Simulation summary

Crystal; Space group; Case; Functional; Remark; Result
Cu3Ga2Y; Cmmm; Ag_Cu center (8-fold site), 1 out of 18; vdW-DF-C09; -; electronic DOS in a window of about ±0.4 eV centered on the Fermi energy 0.371 states/eV per atom
AuO; P21/c; -; r2SCAN+D3(BJ); -; heat of formation -0.10 eV per atom
NpS; Fm-3m; (001) surface, 8.1 Å film; PBEsol+D4; -; specific surface energy 1.54 J m⁻²
V5MoFe4; P4/mmm; (110) surface, 4.1 Å film; r2SCAN; doubtful; net magnetization 0.02 μ_B/atom
SbSc5Se4; C2/m; -; r2SCAN; -; electronic DOS in a window of about ±0.4 eV centered on the Fermi energy 0.569 states/eV per atom
ordered NbNiGe0.5Si0.5; P4mm; neutral V_Nb center (next to 1 Ge, 4 Nb, 4 Ni and 4 Si), cell size N_atoms = 24; r2SCAN; -; electronic DOS in a window of about ±0.4 eV centered on the Fermi energy 0.627 states/eV per atom
TaAlN2; P3m1; -; PET-OMat-S (machine-learned potential); -; bulk elastic modulus 217 GPa
rosiaite-type MnO6Sb2; -; Bi_Sb center, dopant: Bi, 16.7%; r2SCAN+rVV10; -; "net spin magnetic moment per cell 15 Bohr magnetons; maximum local spin moment 4.422 Bohr magnetons"